| compound | case | method | remark | segregation energy from the ninth atomic layer to the top atomic layer (negative if favourable) [eV] | segregation energy from the ninth atomic layer to the second atomic layer (negative if favourable) [eV] | segregation energy from the ninth atomic layer to the third atomic layer (between the dimer rows) (negative if favourable) [eV] | segregation energy from the ninth atomic layer to the third atomic layer (under a dimer row) (negative if favourable) [eV] | segregation energy from the ninth atomic layer to the fourth atomic layer (between the dimer rows) (negative if favourable) [eV] | segregation energy from the ninth atomic layer to the fourth atomic layer (under a dimer row) (negative if favourable) [eV] |
|---|---|---|---|---|---|---|---|---|---|
| H-terminated Si(001)-(2×1) under +1.5% biaxial strain | neutral Sb atom on Si's site, cell area 2.44 nm² | RPBE//r2SCAN+rVV10 | r2SCAN+rVV10 missed its lab check; a state is metallic, and so sensitive to the k-mesh | 0.26 | -0.11 | -0.12 | 0.06 | -0.08 | 0.09 |